Simulation summary

## Si(001)-(2×1) with no spectator adsorbates around the reaction site, reaction SiHCl2* → SiCl2* + H* (decomposition of an adsorbed fragment; the group's H moves to a surface Si atom that is three or more bonds from its site, and its Si atom bonds to a surface Si atom that is bonded to its site) at neighbouring atoms of two dimers in one row (Si-SiHCl2 and Si-H), 2.36 nm² slab cell
RPBE//r2SCAN+rVV10 results
remark: r2SCAN+rVV10 missed its lab check on barriers; a lower path may exist; the reference surface isn't in its lowest form; the reference surface relaxed to a lower form
activation barrier: 0.88 eV
activation energy of the reverse reaction: 1.69 eV

## otherwise clean (10-10)-oriented InN surface, reaction H* + H* → H2(g) (recombinative desorption) at two bonded surface atoms (In-H and N-H), 1.61 nm² slab cell
RPBE//r2SCAN+rVV10 results
remark: r2SCAN+rVV10 missed its lab check on barriers
activation barrier: 2.35 eV
ΔE‡_rev (adsorbed products): 0.69 eV

## (101)-oriented α-cristobalite SiO2 with 4.9 single surface silanol groups per square nanometer, etch step (*O)3SiCl + HCl(g) + H2O(g) → (*O)2SiCl2 + *OH + H2O(g) (HCl breaking the Si-O back bond, with H2O as the proton's relay), periodic slab with a lateral area of 1.63 nm²
HSE06-D3(BJ)//r2SCAN+rVV10 with a CCSD(T) cluster correction results
remark: r2SCAN+rVV10 missed its lab check on barriers; a higher saddle may lie on the way; a lower path may exist; a proton is already shared or passed in the adsorbed state
E_a (from the adsorbed state): 2.31 eV

## clean β-Ga2O3(010), ligand transfer O* + BF3 → O-BF2* + F*, which hands F to a top Ga atom (originally bonded to 3 O), lateral cell area of 1.37 nm²
ωB97M-V//r2SCAN+rVV10 results
remark: not checked against measurements; the surface is metastable, as it has a lower form
E_a from the adsorbed state: 0.20 eV
TS energy relative to separated reactants: -2.33 eV
activation energy of the reverse reaction: 0.51 eV